DFT results

Compound; Symmetry; Theory; Result
PtAl; P63/mmc, No. 194; r2SCAN; net magnetization 0.00 Bohr magnetons per atom
LiSr2TaN3F; Pbca; r2SCAN; E_form -1.84 eV per atom
Ba7Co2Ta3Nb2O21; R-3m; r2SCAN; "mass density 7.39 g/cc; formation energy with respect to competing phases 39 meV per atom; atomisation energy per atom 6.45 eV per atom; density of states at the Fermi level 0.07 per eV per atom"
Mg3ZnO4; Cmmm; HSE06; "electron Fermi-surface complexity factor calculated with the HSE06 hybrid functional 1; minimum eigenvalue of the electron effective mass tensor at the HSE06 level 0.33 mₑ; m_e* (HSE06, heaviest direction) 0.34 mₑ; assured electron Fermi-surface complexity factor N_v*K* at the HSE06 level 1; assured electron density-of-states effective mass (HSE06) 0.33 mₑ; min[E_CB2(k) − E_CB1(k)] for k near the CBM (HSE06, up to 5 eV) 3.55 eV"
MgAl2GeAs4; I-42m; r2SCAN+rVV10; incompressibility 69 GPa
Pd4Ag3Hg; P4/mmm, No. 123; r2SCAN; net magnetization 0.00 Bohr magnetons per atom
BaIrO3; Pnma, No. 62; r2SCAN, for its lowest face; "specific surface energy 0.55 J m⁻²; workfunction ϕ 2.87 eV"
Tb6InSi2 (011) surface; Immm, No. 71; r2SCAN; E_surf 1.19 J m⁻²